First-principles data

- α-cristobalite SiO2(101) with 4.9 Q3 silanols (single Si-OH) per nm², reaction O-Sb(OEt)2* + H → O-Sb(OEt)* + EtOH (ligand's removal by a hydrogen atom; following O-H* + Sb(OEt)3 → O-Sb(OEt)2* + EtOH; the grafted Sb is bonded to one O of the surface), slab model with a 1.63 nm² lateral cell: transition-state theory on ωB97M-V//r2SCAN+rVV10 with a CCSD(T) cluster correction (remark: not checked against measurements; a lower path may exist) log10 of the rate in s⁻¹ per unoccupied site for gas-phase reactant at 1 Torr crossing the barrier at 100 °C -5.3, log10 of the rate in s⁻¹ per unoccupied site for gas-phase reactant at 1 Torr crossing the barrier at 200 °C -3.2, log10 of the rate in s⁻¹ per unoccupied site for gas-phase reactant at 1 Torr crossing the barrier at 300 °C -1.8, log10 of the rate in s⁻¹ per unoccupied site for gas-phase reactant at 1 Torr crossing the barrier at 400 °C -0.8